{"formula": "NbW3O8", "sg": "Cm", "xc": "MACE-MPA-0 (machine-learned potential)", "bulk modulus K [GPa]": 123}
{"formula": "wurtzite indium(III) antimonide", "sg": "P6₃mc, No. 186", "xc": "PBEsol", "bulk modulus K [GPa]": 43, "measured": "InSb (phase not stated): bulk modulus = 46.9 GPa (298 K, cubic, from single-crystal elastic constants)"}
{"formula": "Co₄GeSi₃", "sg": "P2₁, No. 4", "xc": "PET-OMat-S (machine-learned potential)", "bulk modulus K [GPa]": 175}
{"formula": "MgBe₂N₂", "sg": "P3̄m1, No. 164", "xc": "LDA", "bulk modulus K [GPa]": 205}
{"formula": "titanium mononitride (TiN)", "case": "fixed ScN cell", "xc": "PBE+rVV10L", "bulk modulus K [GPa]": 118, "measured": "unstrained TiN (Fm-3m): bulk modulus = 277 GPa"}
{"formula": "SnSi5", "sg": "P3m1", "xc": "GFN1-xTB (tight binding)", "bulk modulus K [GPa]": 76}
{"formula": "TiMoN₂", "sg": "P6₃/mmc, No. 194", "xc": "r²SCAN", "bulk modulus K [GPa]": 324}
{"formula": "InAl3Sb4", "sg": "P-4m2", "case": "on the lattice of GaAl3Sb4", "xc": "PET-MAD-S 1.6 (machine-learned potential)", "bulk modulus K [GPa]": 58}
{"formula": "Cd₃MgZnSeTe₄", "sg": "C222, No. 21", "xc": "PET-OMat-S (machine-learned potential)", "bulk modulus K [GPa]": 38}
{"formula": "ScAlBi₂", "sg": "R3̄m, No. 166", "xc": "PET-OMAD-S (machine-learned potential)", "bulk modulus K [GPa]": 57}
{"formula": "WMo₃Co₄", "sg": "P6̄m2, No. 187", "xc": "MACE-MPA-0 (machine-learned potential)", "bulk modulus K [GPa]": 244}
{"formula": "HgCdSe₂", "sg": "P6₃mc, No. 186", "xc": "Stillinger-Weber (force field)", "bulk modulus K [GPa]": 53}
{"formula": "SrNbRu2Si2", "sg": "P4mm", "xc": "MACE-MPA-0 (machine-learned potential)", "bulk modulus K [GPa]": 91}
{"formula": "Mn6Cd2CN", "sg": "P4/mmm", "xc": "PET-OMat-S (machine-learned potential)", "bulk modulus K [GPa]": 90}
{"formula": "Al₃V₃N₈", "sg": "Pm, No. 6", "xc": "SevenNet-l3i5 (machine-learned potential)", "bulk modulus K [GPa]": 106}
{"formula": "Li2AuSn", "sg": "F-43m", "xc": "PBEsol", "bulk modulus K [GPa]": 66}